compound	case	method	remark	result
complex formation step Cu(H$_2$PO$_4$)$_2$(H$_2$O)$_3$ + H$_2$PO$_4$⁻ ⇄ Cu(H$_2$PO$_4$)$_3$(H$_2$O)$_2$⁻ + H$_2$O in aqueous medium	ligand, in any protonation state: phosphate	ωB97M-V/SMD//B3LYP-D4 with 12 explicit outer waters	this method missed its lab check; the method's mean absolute error on like measurements is 2.5 log units; a species may have a lower form	log10 of the complex formation constant at 25 °C 2.0; standard reaction Gibbs energy at 25 °C -11.6 kJ mol⁻¹
aqueous equilibrium [Cu(C2H3O2)2]⁻ + C2H3O2⁻ ⇌ [Cu(C2H3O2)3]²⁻	ligand, in any protonation state: acetate	PBE0-D3(BJ)/SMD//B3LYP-D4 with 12 explicit outer waters	the same calculation in ωB97M-V/SMD missed its lab check; the method's mean absolute error on like measurements is 3.3 log units	log10 of the complex formation constant at 25 °C -0.5